Calculated properties

- As$_2$Na$_2$Th (P$\bar{3}$m1): r2SCAN meta-GGA formation energy -1.05 eV per atom